Simulation summary

Crystal & Symmetry & Theory & Result \\
\hline
Hg₂Cd & I4/mmm & r2SCAN+rVV10 & elongation of the Wulff polyhedron 1.23; flatness of the Wulff construction 1; Wulff area ratio A_{hkl}/A_total for the dominant form 35 %; mean surface energy of the equilibrium morphology 0.59 J m⁻²; formation energy at a particle size of 5 nm 0.101 eV per atom; ECS sphericity 0.94 \\
Co4Ga3Ge & R3 & DFT-r2SCAN & elongation of the Wulff polyhedron 1.07; flatness of the Wulff construction 1; mean surface energy of the equilibrium morphology 1.62 J m⁻²; formation energy at a particle size of 5 nm 0.037 eV per atom; ECS sphericity 0.96 \\
LaNiO₂ & P4/mmm & DFT-r2SCAN & elongation of the Wulff polyhedron 1; flatness of the Wulff construction 1.29; Wulff area ratio A_{hkl}/A_total for the dominant form 36 %; mean surface energy of the equilibrium morphology 1.19 J m⁻²; formation energy at a particle size of 5 nm -2.329 eV per atom; ECS sphericity 0.95 \\
CuCrF6 & R-3 & r2SCAN+U & elongation of the Wulff polyhedron 1.12; flatness of the Wulff construction 1; Wulff area ratio A_{hkl}/A_total for the dominant form 96 %; mean surface energy of the equilibrium morphology 0.42 J m⁻²; formation energy at a particle size of 5 nm -2.337 eV per atom; ECS sphericity 0.82 \\